Simulation summary

rev-vdW-DF2 gives the transition state for diffusion of O into the Ni-terminated δ-Ni2Si(100) surface (axes b < a < c, 1.9 O atoms/nm², between its most stable site up to 2.15 Å deep and that 2.15 to 4.3 Å deep) a maximum relaxation distance of any host atom of 0.69 Å and an energy penalty for host lattice deformation of 2.06 eV.